Computed values

Mo₄AlC₃ [P6₃/mmc, #194], on the lattice of Nb4AlC3 by DFT (LDA) => density of states within about 0.4 eV of the Fermi energy 0.660 states/eV per atom
Zr₄Cr₂C₃N₃ [P4mm, #99], spins alternating (100) planes by SCAN => density of states within about 0.4 eV of the Fermi energy 0.185 states/eV per atom, spin polarization near the Fermi level 7.91 %, largest atomic spin magnetic moment 2.603 μB, energy relative to the FM-initialized state -794.1 meV per Cr atom
WMo₂VTe₈ [Pm, #6] by DFT (PBE) => density of states within about 0.4 eV of the Fermi energy 0.390 states/eV per atom
Hf3Al3C5 [P63/mmc], -2% biaxial strain in the (0001) plane by DFT (r2SCAN) => density of states within about 0.4 eV of the Fermi energy 0.074 states/eV per atom, strain-induced change in total energy 16.50 meV atom⁻¹, mean biaxial stress (tension positive) -11.53 GPa